{"formula": "I atom transfer from adsorbed SiI₂CH₃ to the Si-terminated (112) surface of tetragonal MoSi₂, leaving SiICH₃*", "xc": "r2SCAN+rVV10//rev-vdW-DF2", "remark": "the same calculation in rev-vdW-DF2 missed its lab check", "forward activation barrier from the adsorbed reactant [eV]": 0.46}
{"formula": "surface reaction CNH_ads → NH_ads + C_ads at the Al/Ir-terminated (110) surface of IrAl", "xc": "rev-vdW-DF2", "remark": "this method missed its lab check", "forward activation barrier from the adsorbed reactant [eV]": 1.98}
{"formula": "the reaction Ti(CH3)2* → Ti(CH3)* + CH3* on Si-terminated TiSi(210) (axes b < c < a)", "xc": "optB88-vdW//rev-vdW-DF2", "remark": "the same calculation in rev-vdW-DF2 missed its lab check", "forward activation barrier from the adsorbed reactant [eV]": 1.09}
{"formula": "ring-opening step cyclo[CCCHCHCCHCHCH]* -> CCHCHCHCCHCHC* on the Rh(111) surface", "xc": "rev-vdW-DF2", "remark": "this method missed its lab check", "forward activation barrier from the adsorbed reactant [eV]": 0.98}
{"formula": "CH₂C(C)CH* → CH₂C(C)C* + H* on Ru(101̄5)", "xc": "r2SCAN+rVV10//rev-vdW-DF2", "remark": "the same calculation in rev-vdW-DF2 missed its lab check", "forward activation barrier from the adsorbed reactant [eV]": 0.50}
{"formula": "decomposition BBB* → B2* + B* over Si-terminated PtSi(011), indexed with b < a < c", "xc": "RPBE//rev-vdW-DF2", "remark": "the surface itself rearranges", "forward activation barrier from the adsorbed reactant [eV]": 0.97}
{"formula": "bond-breaking step MoO₂Br₂* → MoOBr₂* + oxygen adatom on molybdenum (110) with a preadsorbed NH density of 7.1 nm⁻²", "case": "periodic surface cell of 1.12 square nanometres", "xc": "rev-vdW-DF2", "remark": "this method missed its lab check on clean surfaces' barriers; the layer rearranges into a higher form than its reference, and a lower one may exist; the layer has a lower arrangement that the search missed; the search may have missed a lower arrangement of the layer", "forward activation barrier from the adsorbed reactant [eV]": 0.44}
{"formula": "reaction Ir(EtCp)(cod)* → Ir(cyclo[CCH2CH2CHCHCH2CH2CH])(EtCp)* + H* on Ir(111) precovered with 5.6 NH per nm²", "case": "1.61 nm² cell, cod: 1,5-cyclooctadiene", "xc": "r2SCAN+rVV10//rev-vdW-DF2", "remark": "the same calculation in rev-vdW-DF2 missed its lab check on clean surfaces' barriers; the layer has a lower arrangement that the search missed; the layer rearranges into a higher form than its reference, and a lower one may exist; the search may have missed a lower arrangement of the layer", "forward activation barrier from the adsorbed reactant [eV]": 1.18}
{"formula": "the reaction Ta(N(CH3)2)2* → Ta(CH3NCH2)(N(CH3)2)* + H* on Si-terminated TaSi2(10-12)", "xc": "optB88-vdW//rev-vdW-DF2", "remark": "the same calculation in rev-vdW-DF2 missed its lab check; the barrier may be too low, as DFT didn't follow the whole path", "forward activation barrier from the adsorbed reactant [eV]": 1.28}
{"formula": "dissociation of adsorbed N₂H₄ into 2 adsorbed NH₂ on the Hf/N-terminated HfN(100) surface", "xc": "optB88-vdW//rev-vdW-DF2", "remark": "the same calculation in rev-vdW-DF2 missed its lab check; the program warned about an electronic state", "forward activation barrier from the adsorbed reactant [eV]": 0.19, "energy of the activated complex relative to the reactant in the gas phase [eV]": -1.31}
{"formula": "TiSi₂(131) surface step SiHBr₂(ad) → SiHBr(ad) + Br(ad) (Strukturbericht C54, Si/Ti-terminated, cell edges a < b < c)", "xc": "RPBE//rev-vdW-DF2", "forward activation barrier from the adsorbed reactant [eV]": 0.07}
{"formula": "the reaction NbF4* → NbF3* + F* on Si-terminated NbSi2(10-12)", "xc": "optB88-vdW//rev-vdW-DF2", "remark": "the same calculation in rev-vdW-DF2 missed its lab check; the surface itself rearranges", "forward activation barrier from the adsorbed reactant [eV]": 0.45}
{"formula": "H transfer to the surface, AlH₂(N(CH₃)₃)* → AlH(N(CH₃)₃)* + H*, on Al-terminated RuAl(100)", "xc": "optB88-vdW//rev-vdW-DF2", "remark": "the same calculation in rev-vdW-DF2 missed its lab check", "forward activation barrier from the adsorbed reactant [eV]": 0.93}
{"formula": "decomposition SiHCH₂CHCH₂* → SiCH₂CHCH₂* + H* over Si-terminated IrSi(011), indexed with b < a < c", "xc": "RPBE//rev-vdW-DF2", "forward activation barrier from the adsorbed reactant [eV]": 0.22}
{"formula": "cyclo[CCCHCHCH]* ⟶ CHCHCCCH* on CoSi(100) with mixed Co/Si termination", "xc": "r2SCAN+rVV10//rev-vdW-DF2", "remark": "the same calculation in rev-vdW-DF2 missed its lab check; the saddle has no imaginary mode on a rigid slab; the slab's lower magnetic state isn't used", "forward activation barrier from the adsorbed reactant [eV]": 1.30}
{"formula": "the reaction Mo(NH)F2* → MoF2* + NH* on Mo/N-terminated β-Mo2N(001)", "xc": "rev-vdW-DF2", "remark": "this method missed its lab check", "forward activation barrier from the adsorbed reactant [eV]": 1.24}
{"formula": "SiIOCH(CH₂N(CH₃)₂)(CH₃)* → SiI* + dmap* on the Ni/Si-terminated NiSi(111) surface", "case": "dmap: 1-dimethylamino-2-propoxide", "xc": "rev-vdW-DF2", "remark": "this method missed its lab check; close to its periodic image, so may depend on the cell's size; the barrier may be too low, as DFT didn't follow the whole path", "forward activation barrier from the adsorbed reactant [eV]": 0.10}
{"formula": "the reaction CH3CH2CH2* → CH3CH2CH* + H* on Al-terminated Al3Ti(110)", "xc": "RPBE//rev-vdW-DF2", "forward activation barrier from the adsorbed reactant [eV]": 1.31}
{"formula": "HN(CH₃)₂_ad → N(CH₃)₂_ad + H_ad on RhSi(011) (MnP-type, Si-terminated, axes b < a < c)", "xc": "RPBE//rev-vdW-DF2", "forward activation barrier from the adsorbed reactant [eV]": 0.91, "energy of the activated complex relative to the reactant in the gas phase [eV]": 0.10}
{"formula": "elementary step C5H6* → C5H5* + H* on the Al/Ni-terminated (110) surface of NiAl", "xc": "rev-vdW-DF2", "remark": "this method missed its lab check", "forward activation barrier from the adsorbed reactant [eV]": 0.66, "energy of the activated complex relative to the reactant in the gas phase [eV]": -0.01}
{"formula": "surface reaction AlH(N(CH₃)₃)(ads) → AlH(ads) + N(CH₃)₃(ads) on Al₃Ta(110) with Al termination", "xc": "RPBE//rev-vdW-DF2", "forward activation barrier from the adsorbed reactant [eV]": 0.57}
{"formula": "reaction AlH2(dmap)* → AlH2* + dmap* on Al-terminated θ-CuAl2(001)", "case": "dmap: 1-dimethylamino-2-propoxide", "xc": "RPBE//rev-vdW-DF2", "remark": "DFT didn't follow the whole path", "forward activation barrier from the adsorbed reactant [eV]": 1.38, "energy of the activated complex relative to the reactant in the gas phase [eV]": 0.22}
{"formula": "Al–H bond scission of AlH* to Al* + H* over Cu(111)", "xc": "r2SCAN+rVV10//rev-vdW-DF2", "remark": "the same calculation in rev-vdW-DF2 missed its lab check", "forward activation barrier from the adsorbed reactant [eV]": 0.56}
{"formula": "*SiH₂F → *SiHF + *H on NiSi₂(111) (Si-terminated)", "xc": "optB88-vdW//rev-vdW-DF2", "remark": "the same calculation in rev-vdW-DF2 missed its lab check", "forward activation barrier from the adsorbed reactant [eV]": 0.74}